Calculations on an O atom (neighbours Ga at 1.86 Å (which has 4 O), Ga at 1.88 Å (4 O), Ga at 2.20 Å (4 O); 2.91 Å from the defect) at an O vacancy holding one H (charge +1; as H on metal; the missing O was bonded to 1 In, 1 Ga and 1 Zn; nearest metals Zn at 1.7 Å, Ga at 2.0 Å, In at 2.6 Å, Ga at 3.1 Å and Ga at 3.2 Å) in amorphous 1:3:2 indium-gallium-zinc oxide with HSE06 on r2SCAN geometries (remark: such values missed their lab check; a learned potential made the glass) yield a ¹⁷O quadrupole coupling constant (C_Q) of 4.40 MHz and an electric field gradient asymmetry parameter of 0.58.